hydroxylated m-HfO2(-111) slab with 2.3 singly coordinated and 2.3 bridge-bonded OH groups per nm² of surface, surface O atom (bonded to 2 Hf, and to Hf of the adsorbate; 0.7 Å below the adsorbate-free surface's top heavy atom) beside the adsorbed product of the step O-H* + O-Hf(OtBu)3* → (O)2Hf(OtBu)2* + tBuOH (earlier: Hf(OtBu)4 binds at O-H and loses OtBu as tBuOH), adsorbed at an areal density of 0.76/nm² by HSE06 ΔSCF on r²SCAN+rVV10 geometries (remark: its lab check passed, but had no case like this; the product may have lower forms) => O 1s BE (vs. E_vac of the adsorbate-free surface, one-point calibration to experiment) 535.14 eV, ΔBE(O 1s) vs. the substrate peak -0.06 eV